Calculated properties

When Nb2ZnCl6 (C2/m, #12) (fixed Nb2CdCl6 cell) is calculated with rVV10, the theoretical band gap Eg is 0.0 eV.
When InB2N2P (P3m1, #156) is calculated with HSE06+D3(BJ) (remark: doubtful: it relaxed to a cell whose proportions differ from the given one's by over 8%), the theoretical band gap Eg is 0.0 eV.
We ran HSE12s on Mg2CuInSe4 (Cm, #8) and found that its theoretical band gap Eg is 1.3 eV.
We ran GW (G0W0@HSE06) on TiPtS2Se2 (C2/m) (remark: doubtful) and found that its theoretical band gap Eg is 1.0 eV.
We ran OFR2 on Sr2AuAl (R3m, #160) and found that its theoretical band gap Eg is 0.0 eV.
When Ga3B4P7 (I-4m2, #119) is calculated with DD-r2SCANH, the theoretical band gap Eg is 1.1 eV.
We ran HSE03+SOC on MgPtAs (F-43m, #216) and found that its theoretical band gap Eg is 0.0 eV.
We ran DFT-HSE06 on Mg2HgZnS4 (P3m1) (at 1 GPa) and found that its theoretical band gap Eg is 2.2 eV.
We ran vdW-DF on ordered ScTe0.5S0.5 (R3m, #160) (biaxial ε∥ = -2%, (11-20) plane) and found that its theoretical band gap Eg is 0.0 eV.
We ran AK13 on cotunnite-type calcium difluoride and found that its theoretical band gap Eg is 9.1 eV. As measured, CaF2 (Fm-3m) has a band gap of 12.0 eV (298 K).
When Sb2Se (P4/nmm, #129) is calculated with HSE12+SOC, the theoretical band gap Eg is 0.0 eV.
We ran DFT-PBEsol on IrGe (Pnma, #62) and found that its theoretical band gap Eg is 0.0 eV. As measured, IrGe (Pnma) has a band gap of 0 eV (B13, MnP type, a metal, no gap).
We ran r2SCAN+rVV10 on ordered Sc0.5Ga0.5N (Pmmn, #59) and found that its theoretical band gap Eg is 1.9 eV.
When ordered Cd0.25Zn0.75S0.75Te0.25 (P3m1, #156) (at 0.5 gigapascals) is calculated with DD-RSH-CAM, the theoretical band gap Eg is 1.6 eV.
We ran DFT-PBEsol on Cd3HgZn2Te6 (Cm, #8) and found that its theoretical band gap Eg is 0.5 eV.
When SrZn3Al4 (P4/mmm) is calculated with DFT (LDA), the theoretical band gap Eg is 0.0 eV.
We ran DD-r2SCANH on cubic rubidium magnesium trichloride (biaxial ε∥ = -0.5%, (110) plane) and found that its theoretical band gap Eg is 7.9 eV.
When ordered Rb0.5K0.5AuSe (P-3m1, #164) is calculated with DFT-PBEsol, the theoretical band gap Eg is 0.0 eV.
We ran HSE12 on cadmium carbodiimide (P2_1/c, #14) (fixed HgCN2 cell) and found that its theoretical band gap Eg is 3.3 eV.
When Zn6S2TeSe3 (P1, #1) is calculated with N12-SX, the theoretical band gap Eg is 2.5 eV.
We ran DFT-HSE06 on LiGeN (P6_3mc, #186) and found that its theoretical band gap Eg is 2.2 eV.
When Ba2LaTaO6 (R-3, #148) is calculated with DFT-HSE06, the theoretical band gap Eg is 5.2 eV.
When Ta4ZrNb (P2/m, #10) is calculated with DFT-PBEsol, the theoretical band gap Eg is 0.0 eV.
When KScSe2 (P-3m1) is calculated with optB88-vdW, the theoretical band gap Eg is 1.4 eV.